DFT results

Within r2SCAN meta-GGA, the (010) facet of Al2InSb3 in Cc (6.7 Å thick) is found to have an E_vac − E_CBM of 4.59 eV. Within r2SCAN meta-GGA, the (110) facet of AuBa2P in Fm-3m (16.5 Å thick) is found to have an E_vac − E_CBM of 2.25 eV. A 2D form of BiCuSeTe in R-3m (thickness 1 layer) was studied in r2SCAN+rVV10, where its E_vac − E_CBM equals 4.57 eV. O substituting for N in a sheet of AlB2N3 (16.7% O) was studied in HISS (remark: doubtful), where its E_vac − E_CBM equals 2.42 eV.